Computed values

According to RPBE on rescaled PBEsol geometries, a surface step running in the [010] direction on the (100) facet with aluminum termination of RuAl [Pm-3m] (unreconstructed, one layer high, from the vicinal (401) surface with terraces 11.9 Å wide, second lowest-energy edge termination in PBEsol at midway chemical potentials, whose least coordinated atom is Al with 8 neighbours, with 0.5 fewer Al atoms per period than the crystal and its terraces would have) (remark: the same calculation in r2SCAN+rVV10 missed its lab check) has an E_step per period (μ halfway between the pure-element limits) of 955 meV, a step energy per unit length at chemical potentials midway between the pure-element limits of 316.3 meV/Å, a ledge energy per edge period in equilibrium with a pure ruthenium reservoir of 641 meV and a ledge energy per edge period in equilibrium with a pure aluminum reservoir of 1270 meV.
According to LDA on rescaled PBEsol geometries, the surface step with line direction [001] on the (110) plane of Cu [Fm-3m] (non-reconstructed (650) vicinal slab, 1 ML step height, 13.9 Å terrace width) (remark: the same calculation in r2SCAN+rVV10 missed its lab check) has an energy to form one repeat length of step edge of 170 meV and a formation energy per unit length of step edge of 48.2 meV/Å.
According to RPBE on rescaled PBEsol geometries, the B step edge (close-packed, triangular microfacet) on the (111) face of NiSi2 (fluorite structure, unreconstructed, terrace ending in a whole Si-Ni-Si layer, one layer high, from the vicinal (110) surface with terraces 4.4 Å wide, second lowest-energy edge termination in PBEsol at midway chemical potentials, whose least coordinated atom is Ni with 4 neighbours, with 1 fewer Si atom per period than the crystal and its terraces would have) (remark: the same calculation in r2SCAN+rVV10 missed its lab check) has an E_step per period (μ halfway between the pure-element limits) of 956 meV, a step energy per unit length at chemical potentials midway between the pure-element limits of 247.0 meV/Å, a ledge energy per edge period in equilibrium with a pure nickel reservoir of 722 meV and a ledge energy per edge period in equilibrium with a pure silicon reservoir of 1191 meV.